A Ga atom (bonded to 4 O; to 5 O without the defect; 2.25 Å from the defect) at an O vacancy (charge +2; the missing O was bonded to 3 Ga; nearest metals Ga at 2.0 Å, Ga at 2.1 Å, Ga at 2.2 Å, Zn at 2.7 Å and Zn at 3.1 Å) in amorphous indium gallium zinc oxide with an atomic ratio of In:Ga:Zn = 1:2:1 was studied in r2SCAN meta-GGA (remark: not checked against measurements; a learned potential made the glass; without the cell's charged background, about 0.2 eV higher per unit of positive charge; with the core hole its sign may differ), where its Ga 1s XPS binding energy shift (initial-state approximation) referenced to the mean of all Ga sites in the defect-free film equals 0.20 eV and its initial-state contribution to the Ga 1s binding energy shift, referenced to the same atom with no defect present equals 0.14 eV.
Within r2SCAN meta-GGA, a Ga atom (bonded to 5 O; 3.50 Å from the defect) at an O vacancy (charge +2; the missing O was bonded to 3 Ga; nearest metals Ga at 2.3 Å, Ga at 2.4 Å, Ga at 2.7 Å, Ga at 3.0 Å and Ga at 3.3 Å) in amorphous form of Ga2O3 (remark: not checked against measurements; a learned potential made the glass; without the cell's charged background, about 0.2 eV higher per unit of positive charge; with the core hole its sign may differ) is found to have a Ga 1s XPS binding energy shift (initial-state approximation) referenced to the mean of all Ga sites in the defect-free film of 0.01 eV and an initial-state contribution to the Ga 1s binding energy shift, referenced to the same atom with no defect present of 0.18 eV.
A Ga atom (bonded to 4 O; 3.46 Å from the defect) at an O vacancy (charge +2; the missing O was bonded to 2 In and 1 Zn; nearest metals In at 2.2 Å, Zn at 2.4 Å, In at 2.4 Å, In at 3.1 Å and Zn at 3.2 Å) in amorphous indium gallium zinc oxide with an atomic ratio of In:Ga:Zn = 2:1:1 was studied in r2SCAN meta-GGA (remark: not checked against measurements; a learned potential made the glass; without the cell's charged background, about 0.2 eV higher per unit of positive charge; with the core hole its sign may differ), where its Ga 1s XPS binding energy shift (initial-state approximation) referenced to the mean of all Ga sites in the defect-free film equals -0.16 eV and its initial-state contribution to the Ga 1s binding energy shift, referenced to the same atom with no defect present equals 0.00 eV.
Within r2SCAN meta-GGA, a Ga atom (neighbours O at 1.87, 1.92 and 2.02 Å; H at 1.55 Å; nearest metal Zn at 2.82 Å; 1.55 Å from the defect) at an O vacancy holding one H (charge +1; as H on metal; the missing O was bonded to 2 Ga and 1 Zn; nearest metals Ga at 1.7 Å, Zn at 2.9 Å, Ga at 3.0 Å, Zn at 3.4 Å and Zn at 3.4 Å) in amorphous GaZnO_x (Ga/Zn = 1/2) (remark: not checked against measurements; a learned potential made the glass; without the cell's charged background, about 0.2 eV higher per unit of positive charge; with the core hole its sign may differ) is found to have a Ga 1s XPS binding energy shift (initial-state approximation) referenced to the mean of all Ga sites in the defect-free film of 0.32 eV and an initial-state contribution to the Ga 1s binding energy shift, referenced to the same atom with no defect present of -0.09 eV.
Within r2SCAN meta-GGA, a Ga atom (bonded to 4 O; 3.86 Å from the defect) at an O vacancy holding one H (charge -1; as H on metal; the missing O was bonded to 3 Ga; nearest metals Ga at 1.8 Å, Ga at 1.9 Å, Ga at 2.2 Å, Ga at 3.3 Å and Ga at 3.9 Å) in amorphous InGaO_x (In/Ga = 1/5) (remark: not checked against measurements; a learned potential made the glass; metals trap two of the electrons, and in HSE06 such forms are almost never as stable as charge +1; without the cell's charged background, about 0.2 eV higher per unit of positive charge; with the core hole its sign may differ) is found to have a Ga 1s XPS binding energy shift (initial-state approximation) referenced to the mean of all Ga sites in the defect-free film of 0.51 eV and an initial-state contribution to the Ga 1s binding energy shift, referenced to the same atom with no defect present of 0.09 eV.
Within r2SCAN meta-GGA, a Ga atom (bonded to 4 O; 2.93 Å from the defect) at an O vacancy (charge +2; the missing O was bonded to 2 Ga and 1 Zn; nearest metals Ga at 2.5 Å, Ga at 2.9 Å, Zn at 3.0 Å, Ga at 3.6 Å and In at 3.8 Å) in low-density a-InGaZnO4 (ρ = 4.75 g/cm³) (remark: not checked against measurements; a learned potential made the glass; without the cell's charged background, about 0.2 eV higher per unit of positive charge; with the core hole its sign may differ) is found to have a Ga 1s XPS binding energy shift (initial-state approximation) referenced to the mean of all Ga sites in the defect-free film of 0.65 eV and an initial-state contribution to the Ga 1s binding energy shift, referenced to the same atom with no defect present of 0.99 eV.
Within r2SCAN meta-GGA, a Ga atom (bonded to 4 O; 3.15 Å from the defect) at interstitial H (charge +1; as a hydroxyl; nearest metals Ga at 2.4 Å, Ga at 2.5 Å, In at 2.6 Å, In at 2.9 Å and In at 3.1 Å) in amorphous InGaO_x (In/Ga = 1/2) (remark: not checked against measurements; a learned potential made the glass; without the cell's charged background, about 0.2 eV higher per unit of positive charge; with the core hole its sign may differ) is found to have a Ga 1s XPS binding energy shift (initial-state approximation) referenced to the mean of all Ga sites in the defect-free film of 0.47 eV and an initial-state contribution to the Ga 1s binding energy shift, referenced to the same atom with no defect present of 0.43 eV.
A Ga atom (neighbours O at 1.86, 1.91 and 1.97 Å; H at 1.54 Å; nearest metal In at 3.15 Å; 1.54 Å from the defect) at interstitial H (charge -1; as H on metal; nearest metals Ga at 1.5 Å, Ga at 3.0 Å, In at 3.0 Å, Ga at 3.1 Å and Ga at 3.2 Å) in amorphous In-Ga oxide (In:Ga = 3:1) was studied in r2SCAN meta-GGA (remark: not checked against measurements; a learned potential made the glass; usually not the lowest form at this charge; without the cell's charged background, about 0.2 eV higher per unit of positive charge; with the core hole its sign may differ), where its Ga 1s XPS binding energy shift (initial-state approximation) referenced to the mean of all Ga sites in the defect-free film equals -0.11 eV and its initial-state contribution to the Ga 1s binding energy shift, referenced to the same atom with no defect present equals -0.45 eV.
Within r2SCAN meta-GGA, a Ga atom (with a share of the trapped electrons; neighbours O at 1.84, 1.88 and 1.92 Å; nearest metal In at 2.65 Å; 4.57 Å from the defect) at interstitial H (charge -1; as a hydroxyl; nearest metals Ga at 2.4 Å, Zn at 2.5 Å, Zn at 2.5 Å, Zn at 2.7 Å and Ga at 2.7 Å) in amorphous In-Ga-Zn oxide (In:Ga:Zn = 1:3:2) (remark: not checked against measurements; a learned potential made the glass; metals trap two of the electrons, and in HSE06 such forms are almost never as stable as charge +1; includes a lasting rearrangement of the glass; without the cell's charged background, about 0.2 eV higher per unit of positive charge; with the core hole its sign may differ) is found to have a Ga 1s XPS binding energy shift (initial-state approximation) referenced to the mean of all Ga sites in the defect-free film of 0.13 eV and an initial-state contribution to the Ga 1s binding energy shift, referenced to the same atom with no defect present of 0.42 eV.
A Ga atom (bonded to 4 O; 3.59 Å from the defect) at an O vacancy holding one H (charge -1; as H on metal; the missing O was bonded to 3 In and 1 Zn; nearest metals Zn at 1.9 Å, In at 2.2 Å, In at 2.6 Å, In at 3.1 Å and Zn at 3.7 Å) in amorphous In-Ga-Zn oxide (In:Ga:Zn = 1:1:2) was studied in r2SCAN meta-GGA (remark: not checked against measurements; a learned potential made the glass; metals trap two of the electrons, and in HSE06 such forms are almost never as stable as charge +1; includes a lasting rearrangement of the glass; without the cell's charged background, about 0.2 eV higher per unit of positive charge; with the core hole its sign may differ), where its Ga 1s XPS binding energy shift (initial-state approximation) referenced to the mean of all Ga sites in the defect-free film equals -0.20 eV and its initial-state contribution to the Ga 1s binding energy shift, referenced to the same atom with no defect present equals -0.14 eV.
Within r2SCAN meta-GGA, a Ga atom (neighbours O at 1.81, 1.83, 1.83 and 1.87 Å; nearest metal Ga at 2.89 Å) in amorphous indium gallium zinc oxide with an atomic ratio of In:Ga:Zn = 1:4:1 (non-defective cell, melt-quench realization 1) (remark: not checked against measurements; a learned potential made the glass) is found to have a Ga 1s XPS binding energy shift (initial-state approximation) referenced to the mean of all Ga sites in the defect-free film of -0.06 eV.